Crystal	Space group	Functional	Alloy formation enthalpy from the Fm3̄m parent compounds Li₂Po and Li₂Te [meV/atom]
Li₄PoTe	P4/mmm	RPA@r²SCAN	3.123